Calculated properties

| Crystal | Space group | Case | measured | Method | Remark | Result |
|---|---|---|---|---|---|---|
| tetragonal CdMgS4Zn2 | P-42m | -2% biaxial strain parallel to (001) | - | r2SCAN meta-GGA | - | cell volume per atom 21.3 Å³ per atom |
| tetragonal Ag2O4Zn | I4_1/a | - | - | HISS | - | calculated minimum direct energy gap 2.852 eV |
| rhombohedral As2Ga7P2Sb3 | R3m | - | - | PET-OMat-S (machine-learned potential) | - | B0 54 GPa |
| Ca6ZrSe8 | Fm-3m | at 4 GPa | - | DFT (PBEsol) | - | calculated band gap 1.33 eV |
| monoclinic AlGaO2S2Zn | C2 | - | - | HSE06 hybrid DFT | - | formation energy from the elements -1.53 eV per atom |
| NiSnO3 | R-3 | -2.25% uniaxial strain along [11-20], other dimensions held | - | PET-OMat-S (machine-learned potential) | without LO-TO splitting | highest optical phonon frequency at Γ 618 cm^-1 |
| trigonal Mo2S7SeW2 | P3m1 | - | - | HSE06+D3(BJ) | - | calculated minimum direct energy gap 1.847 eV |
| tetragonal Au3Co | P4/mmm | - | - | EAM (force field) | not the ground state | single-crystal elastic constant C44 55.73 GPa; Poisson's ratio from the Hill-averaged bulk and shear moduli 0.400; longitudinal sound velocity vl (polycrystalline) 3.595 km/s; aggregate shear-wave velocity VS 1.471 km/s; ΘD (elastic) 198.8 K |
| trigonal GeI6SbTl | P312 | - | - | r²SCAN+SOC | - | formation energy from the elements -0.55 eV per atom |
| monoclinic BiO5V | C2/c | with the lattice vectors of VSbO5 | - | HSE06 hybrid DFT | - | calculated band gap 2.63 eV |
| cubic BiCo4Mn4Sb3 | P-43m | with the lattice vectors of Mn4Rh4BiSb3 | - | DFT (PBEsol) | - | near-Fermi-level density of states (DOS, window half-width ≈ 0.4 eV) 0.852 states/eV per atom; spin polarisation near the Fermi level 49.61 %; maximum local spin moment 3.646 Bohr magnetons |
| cubic Co2Si | Fm-3m | - | Co2Si (Pnma): formation enthalpy -27.6 kcal/mol (298 K, listed as formation energy) | r2SCAN meta-GGA | - | formation energy from the elements -0.04 eV per atom |
| orthorhombic NiSn4 | Fmmm | - | - | DFT-LDA | - | calculated band gap 0.00 eV |
| rhombohedral AsCaLaTe | R3m | - | - | PET-OMAD-S (machine-learned potential) | - | cell volume per atom 30.2 Å³ per atom |
| MgZnO2 | P63mc | at 9 GPa | - | DFT (PBEsol) | - | cell volume per atom 11.2 Å³ per atom |
| CoTeI | Pmmn | at 1 GPa | - | vdW-DF2 | - | near-Fermi-level density of states (DOS, window half-width ≈ 0.2 eV) 0.600 states/eV per atom |